According to G0W0@ωB97X-D3(BJ)//ωB97X-D3(BJ), gaseous IrCp(CO)(OH2) (name: aqua(carbonyl)(cyclopentadienyl)iridium) (remark: not checked against measurements) has an E_B of occupied level 13 (numbered from the HOMO, degenerate levels grouped) of 16.7 eV, an E_B of occupied level 14 (numbered from the HOMO, degenerate levels grouped) of 17.6 eV, an E_B of occupied level 15 (numbered from the HOMO, degenerate levels grouped) of 17.9 eV, an E_B of occupied level 16 (numbered from the HOMO, degenerate levels grouped) of 18.0 eV, an E_B of occupied level 17 (numbered from the HOMO, degenerate levels grouped) of 20.3 eV and an E_B of occupied level 18 (numbered from the HOMO, degenerate levels grouped) of 22.6 eV.
According to G0W0@ωB97X-D3(BJ)//ωB97X-D3(BJ), gaseous NiCl2(tmeda) (name: dichloro(tetramethylethylenediamine)nickel) (remark: not checked against measurements) has an E_B of occupied level 13 (numbered from the HOMO, degenerate levels grouped) of 11.6 eV, an E_B of occupied level 14 (numbered from the HOMO, degenerate levels grouped) of 11.9 eV, an E_B of occupied level 15 (numbered from the HOMO, degenerate levels grouped) of 12.1 eV, an E_B of occupied level 16 (numbered from the HOMO, degenerate levels grouped) of 12.3 eV, an E_B of occupied level 17 (numbered from the HOMO, degenerate levels grouped) of 12.7 eV and an E_B of occupied level 18 (numbered from the HOMO, degenerate levels grouped) of 12.9 eV.